Al (aluminum) (I4/mmm); DFT (r2SCAN); computed band gap: 0.00 eV; vs measured: Al (Fm-3m): band gap = 0 eV (a metal, no gap)
Ge$_{2}$Si$_{5}$C (I-4); PBEsol+D3(BJ)+SOC (remark: doubtful: the gap is so narrow that the bands may be crossed or inverted); computed band gap: 0.12 eV
LaCu$_{2}$, slab model of the (110) surface, approximately 13 Å thick, with Ag on the outermost Cu sites; DFT (r2SCAN); computed band gap: 0.00 eV
TaV$_{3}$Ir$_{2}$Co$_{4}$ (Amm2); DFT (PBEsol); computed band gap: 0.00 eV
Tl$_{2}$ReCl$_{6}$(111) surface (Fm-3m), d$_{slab}$ = 11.2 Å; hybrid DFT (HSE06) (remark: not the ground state); computed band gap: 2.68 eV
Co$_{4}$Se$_{4}$Br$_{3}$Cl (P1); hybrid DFT (HSE06); computed band gap: 1.93 eV
BaCeN$_{2}$(11-20) surface (P6$_{3}$/mmc), d$_{slab}$ = 7.3 Å; DFT (r2SCAN); computed band gap: 0.91 eV
Sr$_{2}$Cu(010) surface (C2/m), d$_{slab}$ = 6.4 Å; r²SCAN+D3(BJ)-ATM; computed band gap: 0.00 eV